Calculated properties

Formula; Space group; Case; Functional; Remark; Result
α-quartz SiO2; P3221; interstitial B, charge +1, C1 symmetry, local vibrational mode: the 2nd highest of 3; r²SCAN; the structure may be metastable in r2SCAN; "normalized kinetic energy distribution (KED) weight in the mode for a neighboring O atom 1.31 Å away from the defect's B 0.34; normalized kinetic energy distribution (KED) weight in the mode for a neighboring O atom 1.30 Å away from the defect's B 0.26; kinetic energy distribution (KED) fraction for the B atom in the defect 0.25; polar angle θ of the displacement relative to c (defect B) 66 degrees"
4H-SiC; P6_3mc; complex of B at the Si position and a C interstitial, 4H polytype, charge -1, Cs symmetry, local vibrational mode: the highest of 3, shared by the defect's B and C; r²SCAN; -; "kinetic energy distribution (KED) fraction for the B atom in the defect 0.50; kinetic energy distribution (KED) fraction for the C atom in the defect 0.48; polar angle θ of the displacement relative to c (defect B) 67 degrees"
diamond cubic Si; -; complex of a substitutional Zn atom and F at an interstitial site, charge 0, Cs symmetry, local vibrational mode: the only one, mainly a stretch of Si-F; r²SCAN; -; "kinetic energy distribution (KED) fraction for the F atom in the defect 0.64; kinetic energy distribution (KED) fraction for one silicon atom 1.64 Å from the defect's fluorine 0.36; angular deviation from ⟨111⟩ of the motion of the fluorine atom in the defect 9 degrees"
alpha-Al2O3; R-3c; interstitial H next to interstitial H, charge +2, C1 symmetry, local vibrational mode: the 4th highest of 6, a bend or wag of H across its bond to O; r²SCAN; -; "mode kinetic energy fraction on the second of the defect's two H atoms 0.86; kinetic energy distribution (KED) fraction for one of the two H atoms in the defect 0.08; normalized kinetic energy distribution (KED) weight in the mode for a neighboring O atom 0.99 Å away from the defect's H 0.03; inclination to the c axis of the motion of the other atom of the defect's hydrogen pair 55 degrees"
InGaZnO4; P2/m; complex of Si at the Ga position and an O interstitial, Ga and Zn ordered in rows, charge +1, C1 but nearly Cs symmetry, local vibrational mode: the 3rd highest of 4; r²SCAN; -; "kinetic energy distribution (KED) fraction for the Si atom in the defect 0.39; normalized kinetic energy distribution (KED) weight in the mode for a neighboring O atom 1.69 Å away from the defect's Si 0.25; normalized kinetic energy distribution (KED) weight in the mode for a neighboring O atom 1.71 Å away from the defect's Si 0.23"
monoclinic HfO2; P21/c; Si on Hf's site next to interstitial N, charge +3, C1 symmetry, local vibrational mode: the 2nd highest of 4; r²SCAN; -; "kinetic energy distribution (KED) fraction for the N atom in the defect 0.59; normalized kinetic energy distribution (KED) weight in the mode for a neighboring O atom 1.36 Å away from the defect's N 0.21; normalized kinetic energy distribution (KED) weight in the mode for a neighboring O atom 1.44 Å away from the defect's N 0.06; normalized kinetic energy distribution (KED) weight in the mode for a neighboring O atom 1.38 Å away from the defect's N 0.02"
beta-Si3N4; P63/m; C on Si's site next to Hf on Si's site, charge +1, C1 symmetry, local vibrational mode: the 3rd highest of 3, in a phonon gap; r²SCAN; may lie within the host's longitudinal optical band; "normalized kinetic energy distribution (KED) weight in the mode for a neighboring N atom 1.35 Å away from the defect's C 0.32; kinetic energy distribution (KED) fraction for the C atom in the defect 0.14; normalized kinetic energy distribution (KED) weight in the mode for a neighboring N atom 1.39 Å away from the defect's C 0.12; normalized kinetic energy distribution (KED) weight in the mode for a neighboring N atom 1.38 Å away from the defect's C 0.11"
2H-MoS2; -; complex of F at the S position and H at an interstitial site, 2H polytype, at the measured lattice, charge 0, Cs symmetry, local vibrational mode: the highest of 3, mainly a stretch of Mo-H; r²SCAN; -; "kinetic energy distribution (KED) fraction for the H atom in the defect 0.99; polar angle θ of the displacement relative to c (defect H) 43 degrees"
zinc-blende Si0.5Ge0.5; -; complex of B at the Ge position and H at an interstitial site, an ordered alloy, charge 0, C3v symmetry, local vibrational mode: the 3rd highest of 6; r²SCAN; -; "kinetic energy distribution (KED) fraction for the B atom in the defect 0.77; kinetic energy distribution (KED) fraction for one silicon atom 1.63 Å from the defect's hydrogen 0.09; mode KE fraction on one Si at 2.08 Å from defect B (max. of 3 values) 0.04; mode KE fraction on one Si at 2.08 Å from defect B (2nd highest of 3 values) 0.04; 3rd largest fractional contribution to the mode kinetic energy among the 3 Si neighbors 2.08 Å away from the B of the defect 0.04; angular deviation from ⟨111⟩ of the motion of the boron atom in the defect 0 degrees"
wurtzite ZnO; -; complex of S at the O position and H at an interstitial site, charge +1, Cs symmetry, local vibrational mode: the 2nd highest of 4 found about its light atoms, a bend or wag of H across its bond to O; r²SCAN; further local modes may be missing; "kinetic energy distribution (KED) fraction for the H atom in the defect 0.96; normalized kinetic energy distribution (KED) weight in the mode for a neighboring O atom 0.98 Å away from the defect's H 0.03; polar angle θ of the displacement relative to c (defect H) 74 degrees"
alpha-GaN; -; complex of Li at the Ga position and H at an interstitial site, charge -1, C3v symmetry, local vibrational mode: the 5th highest of 6, 2-fold degenerate, in a phonon gap; r²SCAN; -; "kinetic energy distribution (KED) fraction for the Li atom in the defect 0.20; fraction of the mode's kinetic energy on an N atom 1.92 Å from the defect's Li (largest fraction among 3 such atoms) 0.13; kinetic energy distribution (KED) fraction for the 2nd most contributing of 3 N atoms located 1.92 Å from the defect Li 0.12; mode kinetic energy fraction on N at 1.92 Å from the defect Li atom (3rd highest value among 3 such neighbors) 0.12; mode KE fraction on one Ga at 2.65 Å from defect Li (max. of 3 values) 0.05; mode KE fraction on one Ga at 2.65 Å from defect Li (2nd highest of 3 values) 0.05"
wurtzite AlN; -; complex of Ga at the Al position and H at an interstitial site, charge +1, Cs symmetry, local vibrational mode: the only one, mainly a stretch of N-H; r²SCAN; the structure may be metastable in r2SCAN; "kinetic energy distribution (KED) fraction for the H atom in the defect 0.94; normalized kinetic energy distribution (KED) weight in the mode for a neighboring N atom 1.01 Å away from the defect's H 0.06; polar angle θ of the displacement relative to c (defect H) 1 degrees"
C; Fd-3m; complex of a substitutional Be atom and H at an interstitial site, charge -1, Cs symmetry, local vibrational mode: the 2nd highest of 3; r²SCAN; -; "kinetic energy distribution (KED) fraction for the H atom in the defect 0.81; kinetic energy distribution (KED) fraction for one carbon atom 1.12 Å from the defect's hydrogen 0.13; kinetic energy distribution (KED) fraction for the Be atom in the defect 0.05; angular deviation from ⟨111⟩ of the motion of the hydrogen atom in the defect 1 degrees"
HfZrO4; Pc; vacancy of O next to interstitial H, polar orthorhombic phase, Hf and Zr in alternate (001) planes, charge +1, at a 3-fold site of O, C1 symmetry, local vibrational mode: the highest of 3; r²SCAN; "the H fills the vacancy; the structure may be metastable in r2SCAN"; kinetic energy distribution (KED) fraction for the H atom in the defect 0.97
bixbyite In2O3; -; N at an interstitial site, charge 0, C1 symmetry, local vibrational mode: the highest of 3, mainly a stretch of O-N; r²SCAN; -; "kinetic energy distribution (KED) fraction for the N atom in the defect 0.50; normalized kinetic energy distribution (KED) weight in the mode for a neighboring O atom 1.35 Å away from the defect's N 0.50; angular deviation from ⟨110⟩ of the motion of the nitrogen atom in the defect 13 degrees"